| formula | symmetry | theory | remark | result |
|---|---|---|---|---|
| Mo3TeS2Se3 | Cm | DFT (LDA) | - | direction-averaged hole mass mh (harmonic mean) 0.935 mₑ; energy of mixing ΔE_mix (reference states: MoSSe and MoTeSe, both in space group Cm) 0.166 meV/atom |
| BAl2PAs2 | I-4m2, No. 119 | r²SCAN+D3(BJ) | - | direction-averaged hole mass mh (harmonic mean) 0.281 mₑ |
| PtSn2Se6 | R-3 | r²SCAN+D3(BJ) | - | direction-averaged hole mass mh (harmonic mean) 0.386 mₑ; Hill-averaged shear modulus GH 21.80 GPa; VRH Young's modulus 54.04 GPa; elastic stiffness constant C11 127.2 GPa; elastic stiffness constant C12 30.26 GPa |
| Ca2Mg2AsSe2Cl | Imm2 | DFT-r2SCAN | - | direction-averaged hole mass mh (harmonic mean) 0.638 mₑ; maximum phonon frequency at Γ (simulation cell) 287.4 cm⁻¹; energy of mixing ΔE_mix (reference states: Ca4AsSe2Cl and Mg4AsSe2Cl, both in space group I4/mmm) 36.40 meV/atom |
| CaSnN2 | I-42d | mBJ | - | direction-averaged hole mass mh (harmonic mean) 1.706 mₑ |
| GeC2O4 | C2/c | r²SCAN+rVV10 | doubtful | direction-averaged hole mass mh (harmonic mean) 1.784 mₑ |
| MgPb4Te2S2Se | C2/m, No. 12 | DFT-r2SCAN | - | direction-averaged hole mass mh (harmonic mean) 0.191 mₑ; maximum phonon frequency at Γ (simulation cell) 235.4 cm⁻¹ |
| Mg6ZrO8 | Fm-3m, No. 225 | DFT-HSE06 | doubtful | direction-averaged hole mass mh (harmonic mean) 1.948 mₑ |
| PbSi4C5 | I-4, No. 82 | DFT-PBEsol | - | direction-averaged hole mass mh (harmonic mean) 0.489 mₑ; Hill-averaged shear modulus GH 152.1 GPa; VRH Young's modulus 361.6 GPa; elastic stiffness constant C11 365.8 GPa; elastic stiffness constant C12 91.26 GPa |
| NaSnAs | P3m1 | WC | - | direction-averaged hole mass mh (harmonic mean) 0.413 mₑ |
| Pb7S3Se4 | R3m, No. 160 | optPBE-vdW | doubtful | direction-averaged hole mass mh (harmonic mean) 0.116 mₑ |
| RbBe3ZnPAs2 | Pmm2, No. 25 | DFT-PBEsol | - | direction-averaged hole mass mh (harmonic mean) 0.255 mₑ |